Within hybrid DFT (HSE06), the C_{S}–W_{Mo} pair in 2H-molybdenum disulfide (P63/mmc, #194) (2H polytype, at the measured lattice, charge -1, Cs symmetry, local vibrational mode: the 2nd highest of 3) is found to have a ν_harm of 596 cm-1. N on P's site next to interstitial H in zinc-blende InP (F-43m) (charge 0, C3v symmetry, local vibrational mode: the 2nd highest of 4, a bend or wag of H across its bond to N, 2-fold degenerate) was studied in DFT (r2SCAN), where its ν_harm equals 877 cm-1, its vibrational wavenumber in the harmonic approximation using a cell with 64 sites and a single k point equals 882 cm-1, its harmonic LVM frequency ω after D-for-H substitution at the defect equals 639 cm-1 and its harmonic LVM frequency (defect nitrogen as ¹⁵N instead of ¹⁴N) equals 876 cm-1. Within r2SCAN+rVV10, the band of the bend of CH bonded to two C and Hf (the 2nd highest in wavenumber of 6 such; 2 modes per cell) at the reacting site after the step O-H* + HfCp2Cl2 → O-Hf(C5H5)2Cl* + HCl on hydroxylated (101) face of α-cristobalite SiO2 with 4.9 OH nm⁻² present as single silanols (1.6 nm² cell) (remark: such values missed their lab check in r2SCAN+rVV10; the product may have lower forms) is found to have a harmonic band position averaged over modes with intensities as weights of 1282 cm-1 and a harmonic frequency of the deuterated isotopologue (D replacing H) of 1006 cm-1. The band of the umbrella of GeH3 bonded to Si (2 modes per cell) at the reacting site after the step Ge2H6(g) → GeH3* + GeH3* (at two neighbouring top atoms (bare Si and bare Si)) on otherwise H-passivated (111) surface of Si (1.2 nm² cell) was studied in r2SCAN+rVV10 (remark: the product may have lower forms), where its harmonic band position averaged over modes with intensities as weights equals 781 cm-1 and its harmonic frequency of the deuterated isotopologue (D replacing H) equals 561 cm-1. The band of the umbrella of CH3 bonded to N (2 modes per cell) at the reacting site after the step N-Hf(NH2)(NMe2)2* + NH3 → N-Hf(NH2)2(NMe2)* + HNMe2 (earlier: Hf(NMe2)4 binds at N-H and loses NMe2 as HNMe2, then NH3 replaces the grafted group's NMe2 with NH2, releasing HNMe2) on β-Si3N4(0001) with 6.0 NH2 and 6.0 NH per nm² (1.5 nm² cell) was studied in r2SCAN+rVV10 (remark: such values missed their lab check in r2SCAN+rVV10; the product may have lower forms), where its harmonic band position averaged over modes with intensities as weights equals 1446 cm-1 and its harmonic frequency of the deuterated isotopologue (D replacing H) equals 1101 cm-1. The band of the Hf-S stretch of S bonded to Ge and Hf (mixed with the Ge-S stretch of S bonded to Ge and Hf; one mode per cell) at the reacting site after the step S-H* + HfCl4 → S-HfCl3* + HCl on (SH + H)/Ge(100)-(2×1) with one pair on every dimer and all pairs oriented alike along the row (1.3 nm² cell) was studied in DFT (PBEsol) (remark: the product may have lower forms), where its ν̃_harm equals 353 cm-1. The band of the antisymmetric deformation of CH3 bonded to N (the lower in wavenumber of 2 such; 2 modes per cell) at the reacting site after the step SiMe3(NMe2) → SiMe3* + NMe2* on clean (110) surface of molybdenum (1.1 nm² cell) was studied in r2SCAN+rVV10 (remark: such values missed their lab check in r2SCAN+rVV10; the product may have lower forms), where its harmonic band position averaged over modes with intensities as weights equals 1383 cm-1 and its harmonic frequency of the deuterated isotopologue (D replacing H) equals 992 cm-1. Within RPBE at r2SCAN's lattice, the Mn_{Ga}–N_{i} pair in hexagonal gallium nitride (charge -1, Cs symmetry, local vibrational mode: the 3rd highest of 3, in a phonon gap) (remark: its lab check passed, but had no case like this) is found to have a ν_harm of 419 cm-1. Within RPBE at r2SCAN's lattice, the C_{i}–C_{i} pair in carbon (Fd-3m, #227) (charge 0, C1 symmetry, local vibrational mode: the 2nd highest of 5 found about its light atoms) (remark: the defect has a further local mode, which wasn't calculated) is found to have a ν_harm of 1845 cm-1. Within DFT (r2SCAN), the N_{O}–V_{La} pair in rhombohedral lanthanum aluminate (charge +1, C1 symmetry, local vibrational mode: the highest of 2 found about its light atoms) (remark: its lab check passed, but had no case like this) is found to have a ν_harm of 1045 cm-1 and a harmonic LVM frequency (defect nitrogen as ¹⁵N instead of ¹⁴N) of 1024 cm-1. Within rev-vdW-DF2, the band of the Si-C stretch of CH2 bonded to C and Si (one mode per cell) at the reacting site after the step O-H* + Si(nPr)Cl3 → O-Si(nPr)Cl2* + HCl on hydroxylated (-111) surface of monoclinic HfO2 with 2.3 terminal OH/nm² and 2.3 bridging OH/nm² (1.3 nm² cell) (remark: such values missed their lab check in r2SCAN+rVV10; the product may have lower forms) is found to have a ν̃_harm of 708 cm-1. The Si_{Ga}–Si_{Ga} pair in zinc-blende gallium phosphide (charge +1, C2v symmetry, local vibrational mode: the highest of 6, shared by the defect's Si and Si) was studied in DFT (r2SCAN) (remark: a nearby empty level may soften the modes too much), where its ν_harm equals 450 cm-1, its vibrational wavenumber in the harmonic approximation using a cell with 64 sites and a single k point equals 438 cm-1 and its harmonic vibrational wavenumber with ³⁰Si substituted for ²⁸Si at both Si atoms of the defect equals 443 cm-1.